Br$_2$F$_2$FeTl$_2$ (C2/m) was studied in r2SCAN+U+rVV10, where its m$_h$* along b equals 4.3 mₑ.
the potassium molybdenum bromide K$_3$Mo$_2$Br$_9$ (P6$_3$/m) was studied in r2SCAN+U+rVV10, where its n(K 3p) per atom summed over filled states equals 6.0, its VBM-referenced center of mass of the occupied K 3p partial DOS equals -12.46 eV, its n(Mo 4d) per atom summed over filled states equals 4.7, its VBM-referenced center of mass of the occupied Mo 4d partial DOS equals -2.55 eV, its n(Br 4p) per atom summed over filled states equals 5.5 and its VBM-referenced center of mass of the occupied Br 4p partial DOS equals -1.82 eV.
Within r²SCAN, BCErNi (P4/nmm) is found to have an optical dielectric constant (real part, 633 nm) of 1.5 and an ε$_2$ at 633 nm of 21.
MnCo2As (Fm-3m) was studied in r²SCAN, where its calculated E$_g$ equals 0.00 eV.
Within r²SCAN, intermetallic CaAuZn$_2$Ga (Imm2) is found to have a bare plasma frequency ω$_{pl}$ of 6.38 eV, a root-mean-square Fermi velocity of 8.35 ×10⁵ m/s, a ρλ of 10.6 ×10⁻¹⁶ Ω m², a minimum plasma frequency of 5.87 eV, a maximum plasma frequency of 6.68 eV and a product of resistivity and electron mean free path along the most favourable axis of 9.38 ×10⁻¹⁶ Ω m².
the thorium tin nitride Th$_3$SnN$_3$ (C2/m) was studied in r²SCAN, where its elastic modulus c$_{46}$ equals 4.9 GPa.
the scandium gallium sulfide Sc$_6$GaS$_5$ (C2/m) was studied in r²SCAN, where its orbital-resolved DOS at E$_F$ for Sc 3d (eV⁻¹ per Sc atom) equals 0.66, its orbital-resolved DOS at E$_F$ for Ga 4s (eV⁻¹ per Ga atom) equals 0.004, its orbital-resolved DOS at E$_F$ for Ga 4p (eV⁻¹ per Ga atom) equals 0.21 and its orbital-resolved DOS at E$_F$ for S 3p (eV⁻¹ per S atom) equals 0.058.
the lead oxide PbO (P6$_3$mc) was studied in r2SCAN+rVV10, where its average QTAIM charge of Pb equals 1.23 e and its average QTAIM charge of O equals -1.23 e.
intermetallic Sc$_{12}$Ni$_6$Pt (Im-3) was studied in r²SCAN, where its DOS at E$_F$ with SOC equals 0.92 per eV per atom and its cohesive energy E$_c$ including the spin-orbit interaction equals 4.67 eV per atom.
Li2Ga3SbO8 (R-3m) was studied in r²SCAN, where its heat of formation equals -2.03 eV per atom.
Within r2SCAN+rVV10, the sodium cadmium indium chloride NaCdInCl$_6$ (P-31c) is found to have a m$_h$ (∥ ab) of 8.7 mₑ and a m$_h$* along c of 6.4 mₑ.
Within r2SCAN+rVV10, LiSc3I8 (R-3m) is found to have a bulk elastic modulus of 18 GPa.